Simulation summary

Q: What does r2SCAN+rVV10 give for the etch step *NiBr + *Br → NiBr2(g) (the Ni is an adatom, and takes Br from the terrace) on NiAl(110) with 4.3 bromine atoms per square nanometre on the terrace (0.92 nm² surface cell) (remark: the open-shell product is less sure)?
A: The ΔZPE of reaction with the products at infinite separation is -0.03 eV.

Task: estimate the r2SCAN meta-GGA result for a Zn atom (bonded to 4 O; 3.66 Å from the defect) at an O vacancy (charge +2; the missing O was bonded to 1 In and 3 Zn; nearest metals Zn at 2.3 Å, Zn at 2.3 Å, Zn at 2.5 Å, In at 2.5 Å and Zn at 3.1 Å) in amorphous In-Zn oxide (In:Zn = 1:3) (remark: such values missed their lab check; a learned potential made the glass; includes a lasting rearrangement of the glass).
Answer: nuclear quadrupole coupling constant C_Q of ⁶⁷Zn 22.1 MHz and asymmetry parameter of the nuclear quadrupole interaction 0.77